Computed values

Within DFT-r2SCAN, a (201)-oriented SmPt2Si2 surface (P4/nmm) is found to have a work function Φ of 3.9 eV. Within DFT-r2SCAN, a (100)-oriented LuPt2Si surface (Pnma) is found to have a work function Φ of 3.1 eV.